Computed values

Crystal & Space group & Case & Method & Remark & Average carrier speed at the Fermi level [×10⁵ m/s] \\
\hline
cubic calcium iridium silicide (Ca$_3$Ir$_4$Si$_4$) & I$\bar{4}$3m, no. 217 & r²SCAN geometry & DFT-HSE06 & - & 3.50 \\
monoclinic osmium germanide (OsGe$_2$) & C2/m, no. 12 & r2SCAN-optimized geometry with lattice parameters b < c < a & LAK & its Fermi surface is small, so slight doping could change this greatly; it has a gap, or nearly one, in some functional, so may be no metal & 1.95 \\
tetragonal Ni$_2$La$_3$B$_2$N$_3$ & I4/mmm, no. 139 & r²SCAN geometry & DFT-PBEsol & - & 5.19 \\
hexagonal zirconium aluminum carbide (Zr$_5$Al$_3$C) & P6$_3$/mcm, no. 193 & r²SCAN geometry & DFT-PBEsol & - & 3.75 \\
fluorite-type Sn$_2$Pt & - & r²SCAN geometry & DFT-r2SCAN & - & 10.4 \\
shandite-type Pb$_2$Rh$_3$Se$_2$ & - & r²SCAN geometry & r²SCAN + spin-orbit coupling & - & 3.57 \\
Y3Ge4 & Cmcm & r2SCAN structure, axes a < b < c & DFT-r2SCAN & - & 5.59 \\
tetragonal intermetallic LaIrIn$_5$ & P4/mmm, no. 123 & r²SCAN geometry & DFT-HSE06 & - & 9.40 \\
hexagonal scandium germanide (Sc$_5$Ge$_3$) & P6$_3$/mcm, no. 193 & r²SCAN geometry & DFT-HSE06 & - & 2.61 \\
CaNiGe & P4/nmm & r2SCAN structure & DFT-HSE06 & - & 5.81 \\
cubic intermetallic Li$_2$AuSn & F$\bar{4}$3m, no. 216 & r²SCAN geometry & DFT-PBEsol & - & 10.9 \\
AgTe3 & Im-3m & r2SCAN structure & LAK & without dispersion, so weakly bound layers or chains may lie too far apart; the lattice has imaginary phonons at 295 K in one or more functionals & 10.9 \\